First-principles data

r2SCAN+rVV10 predicts that a lone Nb ad-atom directly on TiN(100), with no layer in between has a d$_{TS}$(ad–N), shortest, lowest-barrier hop of 1.98 Å, a perpendicular height at the transition state for the most favourable hop, referenced to the clean surface's highest atom of 1.76 Å, a Bader charge at the transition state for the most favourable hop of 0.31 e and a magnitude of the adatom's Hirshfeld spin moment at the transition state of the lowest-barrier hop of 0.93 Bohr magnetons.
r2SCAN+rVV10 gives a lone C ad-atom directly on AlN(10$\bar{1}$0), with no layer in between a d$_{TS}$(ad–N), shortest, lowest-barrier hop of 1.73 Å, a perpendicular height at the transition state for the most favourable hop, referenced to the clean surface's highest atom of 0.69 Å, a Bader charge at the transition state for the most favourable hop of -0.75 e and a magnitude of the adatom's Hirshfeld spin moment at the transition state of the lowest-barrier hop of 0.00 Bohr magnetons.
rev-vdW-DF2 predicts that an isolated Al atom adsorbed on a bare, distorted cubic TaN(100) slab (remark: a soft, vacancy-free slab, unlike the real crystal) has a d$_{TS}$(ad–N), shortest, lowest-barrier hop of 2.34 Å, a perpendicular height at the transition state for the most favourable hop, referenced to the clean surface's highest atom of 1.66 Å, a Bader charge at the transition state for the most favourable hop of 0.50 e and a magnitude of the adatom's Hirshfeld spin moment at the transition state of the lowest-barrier hop of 0.00 Bohr magnetons.